Calculated properties

crystal  symmetry  case  theory  result
TiWO4  P-1  NSP calculation  DFT (r2SCAN)  density 7.74 g/cm^3; cohesive energy per atom 6.68 eV/atom
CuMgCoO3  P21/m  no spin  r²SCAN+U  density 5.58 g/cm^3